DFT results

We ran PBEsol+SOC on VAu3 (Pm-3m) (parallel spin configuration) and found that its density of states N(E) averaged over approximately E_F ± 0.4 eV is 1.005 states/eV per atom, its highest spin moment of any atom is 2.454 μB and its largest single-atom μ_orb (magnitude) is 0.054 μB.
When W3MoO12 (I4mm) (-1% biaxial strain in the (110) plane) is calculated with HSE06, the theoretical smallest valence-to-conduction band gap at the same k-point is 1.482 eV, the energy relative to the unstrained structure is 2.236 meV atom⁻¹ and the average in-plane stress (σ_xx + σ_yy)/2 (tensile > 0) is -2.339 GPa.
When Pd2CuSn (Pmmm) is calculated with r2SCAN, the density of states N(E) averaged over approximately E_F ± 0.4 eV is 0.442 states/eV per atom.
We ran Stillinger-Weber (force field) on 6H-ZnS (uniaxially strained by -1.5% along [11-20]) and found that its energy relative to the unstrained structure is 0.996 meV atom⁻¹ and its uniaxial stress (tension positive) is -1.188 GPa.
When BiAsO4 (I41/amd) is calculated with EV93, the average high-frequency dielectric constant is 4.452, the zero-frequency electronic refractive index (directional average) is 2.110 and the birefringence Δn (n_e − n_o) is 0.129. When BiAsO4 (tetrarooseveltite, scheelite type, I41/a) is measured, the refractive index is 2.2 (at 589 nm, mean index).
When Cd4HgSe2Te3 (R3m) (uniaxially strained by +3.6% along [11-20]) is calculated with HSE06, the mean atomic volume is 33.1 A^3/atom.
When Ti2Sn (P6_3/mmc) (+3.6% shear, axes [1-100] and [0001]) is calculated with LDA (remark: doubtful: the average over energy may be far from the value at the Fermi level itself, and can even change the other way), the density of states N(E) averaged over approximately E_F ± 0.2 eV is 0.677 states/eV per atom.
When Mn2GeSe4 (I-42m) (-1.6% uniaxial strain along [001]) is calculated with MACE-MPA-0 (machine-learned potential), the energy relative to the unstrained structure is 0.312 meV atom⁻¹ and the uniaxial stress (tension positive) is -0.222 GPa.
When NiAg2Cu2Ir2 (P1) (P1 configuration, 46% heteroatomic pairs) is calculated with WC (remark: doubtful: it includes the strain energy of another functional's geometry), the total energy minus that of the Cm configuration in which 82% of pairs are unlike is -103.5 meV atom⁻¹.
We ran rev-vdW-DF2 on Na2PdCl6 (R-3) and found that its theoretical smallest valence-to-conduction band gap at the same k-point is 1.478 eV.
We ran SevenNet-0 (machine-learned potential) on YAuGa (C2/m) and found that its G_VRH is 16.93 GPa, its Young's modulus E in the Hill approximation is 47.53 GPa, its polycrystalline Poisson's ratio ν (Hill average) is 0.404, its polycrystalline longitudinal sound velocity is 3.363 km/s, its polycrystalline transverse sound velocity is 1.349 km/s and its θ_D^el is 164.4 K.
We ran SevenNet-l3i5 (machine-learned potential) on C12Br8N4S2 (C2/m) (remark: doubtful: it includes the strain energy of another functional's geometry) and found that its E_form is 0.33 eV/atom.
When AuGe4 (P3_121) is calculated with SevenNet-0 (machine-learned potential) (remark: doubtful: it relaxed to a cell whose proportions differ from the given one's by over 8%), the E_form is 0.11 eV/atom.
We ran r2SCAN on Cd2Zn2Hg2S3Se3 (P1) (P1 configuration, 50% heteroatomic pairs) and found that its total-energy difference E − E(ordered Cm) is -0.891 meV atom⁻¹.
When Fe3Pd3Mn2 (Pmmm) (under biaxial strain of -0.8% in the (001) plane) is calculated with r2SCAN (remark: not the ground state), the total magnetic moment per atom is 2.27 μB/atom.
We ran PBEsol on tetrataenite (FeNi) and found that its density of states N(E) averaged over approximately E_F ± 0.2 eV is 0.636 states/eV per atom, its mean carrier speed at the Fermi energy is 4.494 10⁵ m/s, its spin polarization around the Fermi energy is -29.66 %, its highest spin moment of any atom is 2.522 μB and its ΔE relative to the CsCl-type structure is -161.5 meV atom⁻¹. In the lab, Fe0.5Ni0.5 (alloy, Fm-3m) shows an ordered moment of 2.54 μB (single crystal, for Fe, 300 K, disordered, neutron scattering).